Computed values

orthorhombic K2SnBrI3 [Immm] by PBEsol → computed band gap 0.73 eV
orthorhombic Ca2CoNiIn4 [Amm2] by MACE-MPA-0 (machine-learned potential) → volume 22.0 Å³ per atom
ZrHf3C4 [Cmmm] by HSE03 → density of states within about 0.2 eV of the Fermi level 0.105 states/eV per atom
monoclinic MgZn4Se3Te2 [Cm] by HSE12s → computed band gap 2.32 eV
monoclinic Cs2Ga2As2O [C2/m], +2.25% shear, axes [100] and [010] by SevenNet-l3i5 (machine-learned potential) (remark: without LO-TO splitting) → highest zone-center phonon frequency 442 cm⁻¹
Na2ThBr6 [P-31m] by rVV10 → elastic constant C13 7.25 GPa, elastic constant C33 21.20 GPa, elastic constant C44 4.79 GPa, Poisson's ratio (Hill average) 0.296
cubic Pd3Zn [Pm-3m], +0.75% isotropic strain within the (001) plane by HSE12 → volume 14.6 Å³ per atom
Ti6PdPt [Pm-3], +2.25% biaxial strain in the (110) plane by PBEsol → computed band gap 0.00 eV
BaSr2Pb3S6 [C2/m] by MACE-MPA-0+D3(BJ) (machine-learned potential) → volume 27.5 Å³ per atom
tetragonal cesium tellurate [I4/mmm] by PBEsol (remark: doubtful: two programs disagree under PBEsol) → static dielectric constant 22.2
orthorhombic Pd5Hf [Cmmm] by r2SCAN → volume 15.6 Å³ per atom
anti-CdI2-type dititanium oxide by LDA (remark: without LO-TO splitting) → highest zone-center phonon frequency 530 cm⁻¹
CuAu-ordered GaAlN2 by HSE06 → computed band gap 4.18 eV
tetragonal CsK2AgO2 [I4/mmm] by r2SCAN (remark: without LO-TO splitting) → highest zone-center phonon frequency 510 cm⁻¹
orthorhombic TiMo2TaSi4 [Pmm2] by r2SCAN (remark: without LO-TO splitting) → highest zone-center phonon frequency 421 cm⁻¹
tetragonal Sr4CaS5 [I4/mmm] by PBEsol → lowest optical phonon at the zone centre (negative if imaginary) 53.72 cm⁻¹, mean electronic relative permittivity 4.917, long-wavelength refractive index (mean over directions) 2.217, birefringence (extraordinary less ordinary index) 0.001
monoclinic HfTiWSi6 [P2] by PET-OMAD-S (machine-learned potential) → shear modulus (Hill average) 114.5 GPa, Young's modulus (Hill average) 277.7 GPa, Poisson's ratio (Hill average) 0.213, longitudinal speed of sound in a polycrystal 6.468 km/s, transverse speed of sound in a polycrystal 3.907 km/s, elastic Debye temperature 530.6 K
tetragonal RbNa2OCl [P4/mbm] by MACE-MPA-0+D3(BJ) (machine-learned potential) (remark: doubtful) → bulk modulus 37 GPa
rhombohedral In2Ga3P3Sb2 [R3m] by HSE06 → computed band gap 0.00 eV
Pd3Si2 [P-3m1] by HSE06 (remark: doubtful: it includes the strain energy of another functional's geometry) → formation energy -0.59 eV per atom
orthorhombic SrScAgS3 [Cmcm], constrained to the SrScAgSe3 lattice by evGW@r²SCAN → computed smallest direct gap 3.711 eV
trigonal ZrPb2S5Se [P3m1] by PET-OMat-S+D3(BJ) (machine-learned potential) → bulk modulus 33 GPa
cubic methane [I-43m], pressure: 0.5 GPa by rVV10 (remark: doubtful: two programs disagree under rVV10) → volume 8.0 Å³ per atom
cubic MgRuIrGe [F-43m] by HSE06 → lowest optical phonon at the zone centre (negative if imaginary) 170.9 cm⁻¹